* rhombohedral NaTmS₂(101̄1)/orthorhombic FeSe₂(010) interface: r2SCAN+rVV10 work of separation 0.603 J/m², shortest distance across 2.26 Å, interface dipole -1.29 eV
* W₆RuC₇ (P6₃/mmc, #194): r²SCAN formation energy -0.06 eV/atom
* ferroelectric orthorhombic ZrO₂(110) on cubic Y₂O₃(110): r2SCAN+rVV10 with HSE06 band edges valence offset (film less substrate) 0.367 eV, conduction offset (film less substrate) 0.190 eV
* trigonal MgCl₂(0001) on orthorhombic MgB₇(001): r2SCAN+rVV10 with HSE06 band edges valence offset (film less substrate) -3.96 eV, conduction offset (film less substrate) 0.889 eV
* In0.25Ga0.75N/Al0.5Ga0.5N on ZnO(0001): HSE06 + spin-orbit coupling electron barrier from the first layer into the second 1.12 eV, calculated first layer's gap 2.29 eV, calculated second layer's gap 3.86 eV
* cubic NaCl(100)/cubic CdS(100) interface: r2SCAN+rVV10 work of separation 0.305 J/m², shortest distance across 2.75 Å, interface dipole -0.424 eV
* PbTiO₃–KTa₀.₅Sb₀.₅O₃ heterointerface, pseudomorphic on Ba₀.₅Pb₀.₅TiO₃(001): a dielectric-dependent hybrid + spin-orbit coupling (remark: this method failed a lab check: barrier for electrons) electron barrier from the first layer into the second 1.15 eV
* hexagonal WC(101̄1) on top of trigonal MgO₂H₂(0001): r2SCAN+rVV10 with HSE06 band edges (remark: this method failed a lab check: a barrier's change between two metals on one substrate) electron barrier 1.83 eV, hole barrier 4.72 eV